Simulation summary

Ba2NiRh2 (space group Immm) by r2SCAN -> unsigned quadrupole coupling constant (QCC) of Ni 12.4 MHz, highest NQR transition frequency for Ni 6.92 MHz, principal component of the electric field gradient at the rhodium site -0.83 ×10²¹ V/m², electric field gradient asymmetry η at the rhodium nucleus 0.59